Calculated properties

The reaction MoO2(acac)2 → C10H13MoO6* + H* (by C-H scission; MoO2(acac)2 = bis(acetylacetonato)dioxomolybdenum) on bare Ru(0001) (1.57 nm² cell) was studied in rev-vdW-DF2//r2SCAN+rVV10 (remark: r2SCAN+rVV10 missed its lab check on barriers; a bond of the adsorbed molecule is much longer than in the gas; a structure isn't fully relaxed), where its activation barrier from the adsorbed state equals 0.13 eV.
Within transition-state theory on rev-vdW-DF2//r2SCAN+rVV10, the reaction SiMe3(NMe2) → SiMe3* + NMe2* (opening one of the surface's Si-O bonds; SiMe3(NMe2) = (dimethylamino)trimethylsilane) on OCH$_{3}$-terminated α-cristobalite SiO$_{2}$(101) (4.9 OCH$_{3}$/nm²) (surface cell area 1.63 nm², p = 10 Pa) (remark: this method missed its lab check on sticking probabilities; a higher saddle may lie on the way; a lower, reacted state exists; an unconfirmed saddle; from a constrained structure, not a true saddle; with estimated vibrations) is found to have a log10 of the first-order rate constant for reaction of the adsorbed species, in s⁻¹, at 250 °C of -22.0.
Within r2SCAN+rVV10, the reaction MoCl5 → MoCl4* + Cl* at a full inhibitor layer of octylphosphonic acid (bound by OctPO3H2 → PC8H18O3* + ½ H2; 5.4 per nm²) on clean (110) surface of tungsten (1.48 nm² of surface per supercell) (remark: not checked against measurements; an inhibitor lifts off the surface, over an unknown barrier; from a constrained structure, not a true saddle; includes a rearrangement of the surface; the inhibitors move aside, over an unknown barrier; the top may be a constrained point on the way into the layer) is found to have a TS energy relative to separated reactants of 0.49 eV and a transition-state energy difference between the inhibited and uninhibited surfaces (inhibited − uninhibited, each at its best site) of 7.25 eV.
Within transition-state theory on r2SCAN+rVV10, the reaction O-H* + Hf(NMe2)4 → O-Hf(NMe2)3* + HNMe2 (Hf(NMe2)4 = tetrakis(dimethylamido)hafnium) at a full inhibitor layer of octylphosphonic acid (bound by OctPO3H2 + OH* → PC8H17O3* + H* + H2O; 5.0 per nm²), less one molecule per cell, on non-crystalline HfO$_{2}$ with 6.7 surface OH groups per square nanometer (surface cell area 1.19 nm², p = 10 Pa) (remark: not checked against measurements; from a constrained structure, not a true saddle; one patch of a glass that a learned potential made; the final products' energy is unknown; the reference layer relaxed to a lower form; with estimated vibrations) is found to have a log10 of the site-normalised net rate (s⁻¹) at 150 °C, parallel reactions not considered of -61.5, a log10 of the site-normalised net rate (s⁻¹) at 250 °C, parallel reactions not considered of -50.8 and a log10 of the site-normalised net rate (s⁻¹) at 350 °C, parallel reactions not considered of -43.5.
Within transition-state theory on optB88-vdW//r2SCAN+rVV10, the reaction [C6H5N]H* + Al(iBu)3 → [C6H5N]Al(iBu)2* + isobutane (Al(iBu)3 = triisobutylaluminium) at a full inhibitor layer of aniline (bound by aniline → C6H6N* + ½ H2; 5.4 per nm²) on bare Cu(111) (1.48 nm² cell, gas at 10 Pa) (remark: not checked against measurements; a lower path may exist; from a constrained structure, not a true saddle; the final products' energy is unknown; with estimated vibrations) is found to have a log10 of the site-normalised net rate (s⁻¹) at 150 °C, parallel reactions not considered of -72.4, a log10 of the site-normalised net rate (s⁻¹) at 250 °C, parallel reactions not considered of -59.0 and a log10 of the site-normalised net rate (s⁻¹) at 350 °C, parallel reactions not considered of -49.9.
Within rev-vdW-DF2//r2SCAN+rVV10, the reaction Ru(tmm)(CO)3 → Ru(tmm)(CO)2* + CO* (Ru(tmm)(CO)3 = tricarbonyl(trimethylenemethane)ruthenium) at a full inhibitor layer of imidazole (bound by imidazole → C3H3N2* + ½ H2; 3.9 per nm²) on clean TiN(100) surface (1.78 nm² of surface per supercell) (remark: not checked against measurements; other bonds change too; the inhibitors move aside, over an unknown barrier) is found to have a reaction energy from the separated reactants to the adsorbed products of 1.22 eV.